Calculated properties

HSE06 on r2SCAN geometries run on InGaZnO4 (amorphous, low density, 5.24 g/cm³), O atom (bonded to 1 In and 2 Ga; 2.97 Å from the defect) at an O vacancy holding two H (charge +2; as one H on metal and a hydroxyl; the missing O was bonded to 2 Ga and 1 Zn; nearest metals Ga at 1.7 Å, Ga at 1.9 Å, In at 4.0 Å, Ga at 4.0 Å and Zn at 4.2 Å) (remark: such values missed their lab check; a learned potential made the glass) finished: nuclear quadrupole coupling constant C_Q of ¹⁷O = 5.12 MHz